First-principles data

marcasite-type iron diselenide (#58), biaxially strained by -1% in the (010) plane by GGA-PBE -> strain energy E_s 3.351 meV/atom, ⟨σ_∥⟩ (tension positive) -3.116 GPa
orthorhombic W2MoSi6 (#21), biaxially strained by +1.6% in the (100) plane by GGA-PBEsol -> strain energy E_s 10.68 meV/atom, ⟨σ_∥⟩ (tension positive) 7.881 GPa
rock-salt RbBr (Fm-3m), -2% uniaxial strain along [001] by PET-OMAD-S (machine-learned potential) -> strain energy E_s 1.670 meV/atom, uniaxial stress (tension positive) -0.715 GPa
cubic Fe7Co (#229), biaxially strained by -2.4% in the (001) plane by EAM (force field) -> strain energy E_s 7.644 meV/atom, ⟨σ_∥⟩ (tension positive) -4.246 GPa
cubic perovskite caesium magnesium fluoride, +1.5% uniaxial strain parallel to [111] by GGA-PBEsol -> strain energy E_s 0.927 meV/atom, uniaxial stress (tension positive) 1.803 GPa
rhombohedral Ge2BiSbTe5 (#160), (0001) biaxial strain, ε_∥ = +1.6%, ε_⊥ = 0 by rev-vdW-DF2 -> strain energy E_s 3.733 meV/atom, ⟨σ_∥⟩ (tension positive) 1.323 GPa
hexagonal zinc(II) sulfide (ZnS) (#186), (0001) biaxial strain, ε_∥ = +4.5%, ε_⊥ = 0 by MACE-MPA-0 (machine-learned potential) -> strain energy E_s 38.43 meV/atom, ⟨σ_∥⟩ (tension positive) 6.011 GPa
tetragonal CdHgSe2 (#115), biaxially strained by -3% in the (001) plane by DFT-LDA -> strain energy E_s 6.359 meV/atom, ⟨σ_∥⟩ (tension positive) -1.246 GPa
trigonal CoPt2Ni (#156), (0001) biaxial strain, ε_∥ = +3%, ε_⊥ = 0 by EAM (force field) -> strain energy E_s 34.82 meV/atom, ⟨σ_∥⟩ (tension positive) 13.45 GPa
wurtzite GaN (P63mc), +3% biaxial strain in the (11-20) plane by MACE-MPA-0+D3(BJ) (machine-learned potential) -> strain energy E_s 22.42 meV/atom, ⟨σ_∥⟩ (tension positive) 10.27 GPa
BaSnF6 (R-3), +1.5% biaxial strain in the (0001) plane by r2SCAN meta-GGA (remark: doubtful) -> strain energy E_s 1.086 meV/atom, hole effective mass (harmonic mean over directions) 7.847 m_0
orthorhombic Fe2Co2PtNi (#38), biaxially strained by +2% in the (001) plane by MACE-MPA-0 (machine-learned potential) -> strain energy E_s 3.099 meV/atom, ⟨σ_∥⟩ (tension positive) 2.147 GPa
hexagonal SnMoS4 (#187), biaxially strained by +2% in the (0001) plane by PBE+D3(BJ) -> strain energy E_s 10.60 meV/atom, ⟨σ_∥⟩ (tension positive) 4.323 GPa
trigonal GaAlAs2 (#156), biaxially strained by -2.4% in the (0001) plane by PET-OMat-S (machine-learned potential) -> strain energy E_s 13.43 meV/atom, ⟨σ_∥⟩ (tension positive) -3.940 GPa
rhombohedral BePdF6 (#148), biaxially strained by -3.6% in the (0001) plane by SevenNet-l3i5 (machine-learned potential) -> strain energy E_s 7.716 meV/atom, ⟨σ_∥⟩ (tension positive) -3.530 GPa
rutile titania, biaxially strained by -3% in the (001) plane by GFN1-xTB (tight binding) -> strain energy E_s 14.05 meV/atom, ⟨σ_∥⟩ (tension positive) -8.658 GPa
orthorhombic RuNiGe2 (#31), biaxially strained by -2% in the (010) plane by r2SCAN meta-GGA -> strain energy E_s 9.232 meV/atom, ⟨σ_∥⟩ (tension positive) -4.916 GPa
monoclinic Co2Ag2Al3 (#8), +2% uniaxial strain parallel to [001] by PET-OMat-S (machine-learned potential) -> strain energy E_s 1.647 meV/atom, uniaxial stress (tension positive) 1.754 GPa
trigonal HfZrTiTe6 (#156), biaxially strained by -1.5% in the (0001) plane by PBE+D3(BJ) -> strain energy E_s 3.457 meV/atom, ⟨σ_∥⟩ (tension positive) -1.399 GPa
BaSrZr2O6 (P4/mmm), +2.4% uniaxial strain along [001], other dimensions held by r2SCAN meta-GGA -> strain energy E_s 7.598 meV/atom, uniaxial stress (tension positive) 7.014 GPa
trigonal Cd3SeTe2 (#156), -1.2% uniaxial strain parallel to [0001] by DFT-LDA -> strain energy E_s 0.861 meV/atom, uniaxial stress (tension positive) -0.659 GPa
rhombohedral InGa2AlSb4 (#160), -3% uniaxial strain parallel to [0001] by SevenNet-0 (machine-learned potential) -> strain energy E_s 3.948 meV/atom, uniaxial stress (tension positive) -1.272 GPa
orthorhombic HfTi2VO8 (#47), shear strain of +3.6% between the [010] and [001] directions by CHGNet 0.3.0 (machine-learned potential) -> strain energy E_s 1.562 meV/atom, shear stress τ 1.236 GPa
orthorhombic Gd2EuO3 (#44), +4.5% uniaxial strain parallel to [100] by MACE-MPA-0 (machine-learned potential) -> strain energy E_s 9.545 meV/atom, uniaxial stress (tension positive) 3.397 GPa
cubic rubidium chloride (RbCl) (#221), biaxially strained by +3% in the (111) plane by GGA-PBEsol -> strain energy E_s 4.934 meV/atom, ⟨σ_∥⟩ (tension positive) 0.869 GPa
monoclinic NiAl2In (#10), biaxially strained by -2.4% in the (001) plane by PET-OMAD-S (machine-learned potential) -> strain energy E_s 7.385 meV/atom, ⟨σ_∥⟩ (tension positive) -3.084 GPa
tetragonal CsAuCl3 perovskite (I4/mmm), +0.8% uniaxial strain along [001] by GGA-PBE -> strain energy E_s 0.137 meV/atom, uniaxial stress (tension positive) 0.167 GPa
trigonal W4Se7Te (#156), (0001) biaxial strain, ε_∥ = -3.6%, ε_⊥ = 0 by GFN1-xTB (tight binding) -> strain energy E_s 34.41 meV/atom, ⟨σ_∥⟩ (tension positive) -8.894 GPa
TiNbGeSi3 (C2), +1% uniaxial strain along [100], other dimensions held by SevenNet-0 (machine-learned potential) -> strain energy E_s 0.932 meV/atom, uniaxial stress (tension positive) 1.953 GPa
cuprite dicopper oxide, shear strain of +4.5% between the [001] and [110] directions by rigid-ion Morse (force field) -> strain energy E_s 1.641 meV/atom, shear stress τ 0.915 GPa
monoclinic GeSiN2O (#8), +2.4% uniaxial strain parallel to [001] by GGA-PBEsol -> strain energy E_s 5.918 meV/atom, uniaxial stress (tension positive) 6.383 GPa
NiAs-type barium monoxide (#194), biaxially strained by -1% in the (0001) plane by GGA-PBE -> strain energy E_s 2.315 meV/atom, ⟨σ_∥⟩ (tension positive) -1.601 GPa